{"formula": "Zn2SnSiN4", "sg": "Pmn21", "case": "(110) surface, 8.4 Å film", "xc": "HSE06", "mean nearest-neighbor separation [angstrom]": 1.825, "distance between the top and bottom atomic planes of the slab [angstrom]": 7.399, "closest atom–atom distance [angstrom]": 1.665}
{"formula": "CrN5Nb4", "sg": "I4/m, tetragonal", "case": "(001) slab, t_film = 4.3 Å", "xc": "r2SCAN", "mean nearest-neighbor separation [angstrom]": 2.116, "distance between the top and bottom atomic planes of the slab [angstrom]": 2.610, "closest atom–atom distance [angstrom]": 2.104}
{"formula": "AuSbTe", "sg": "C2/c, monoclinic", "case": "(110) slab, t_film = 8.4 Å", "xc": "PBEsol", "EA [eV]": 4.3}
{"formula": "IrPtSi2Y", "sg": "P4/nmm, tetragonal", "case": "(100) slab, t_film = 10.2 Å", "xc": "PBEsol", "work function Φ [eV]": 4.4}
{"formula": "RhV4", "sg": "C2/m, monoclinic", "case": "(010) slab, t_film = 6.2 Å", "xc": "r2SCAN", "work function Φ [eV]": 4.6}
{"formula": "Au2Si2Y", "sg": "I4/mmm, tetragonal", "case": "arsenic incorporated on the silicon sublattice (As_Si), 1-in-10 replacement", "xc": "PBEsol", "substitutional energy [eV]": 0.6}
{"formula": "Fe4Ni3Pt", "sg": "R3m, rhombohedral", "case": "(11-20) slab, t_film = 3.8 Å", "xc": "r2SCAN", "surface energy σ [J/m²]": 2.2}
{"formula": "Y3Fe4Si4", "sg": "I-42m", "case": "Sc substituting for Y, 1 in 9", "xc": "PBEsol", "electronic density of states near the Fermi level (within about 0.4 eV) [states/eV per atom]": 0.855}